First-principles data

amorphous InGaZnO4 quenched at 270 K/ps, O atom (bonded to 2 Ga and 1 Zn; to 1 In, 2 Ga and 1 Zn without the defect; 2.09 Å from the defect) at interstitial H (charge +1; as a hydroxyl; nearest metals Zn at 2.4 Å, Zn at 2.5 Å, Ga at 2.6 Å, In at 2.8 Å and Zn at 2.8 Å)
functional: r²SCAN
remark: not checked against measurements; a learned potential made the glass; includes a lasting rearrangement of the glass; without the cell's charged background, about 0.2 eV higher per unit of positive charge; with the core hole its sign may differ
initial-state O 1s binding energy relative to the average for oxygen in the defect-free film: 0.00 eV
change in the atom's initial-state O 1s binding energy on introducing the defect: -0.37 eV